Calculated properties

compound, system, theory, remark, result
"N_O with an additional H near the a-SiO2/a-InGaZnO4 interface, model 2", "z = 1.5 Å into amorphous InGaZnO4, with z = 0 at interface 1", r2SCAN, one site in one model; a metastable level in HSE06; the glass itself may hold the carrier; the passivant doesn't stay bonded at the defect; includes a wider rearrangement of the stack; an unsure charge correction; its depth differs with its charge; the same calculation in HSE06 missed its lab check, "E_t − E_v (+3/+2), a-InGaZnO4 1.07 eV; E_t − E_v (+2/+1), a-InGaZnO4 0.64 eV"
an O vacancy with added N near the interface of amorphous Al2O3 on amorphous InGaZnO4, 0.2 Å into the amorphous InGaZnO4 from interface 1, HISS, one site in one model; a metastable level in HSE06; includes a wider rearrangement of the stack; the same calculation in HSE06 missed its lab check, "E_t − E_v (+4/+3), a-InGaZnO4 2.51 eV; E_t − E_v (+3/+2), a-InGaZnO4 1.92 eV"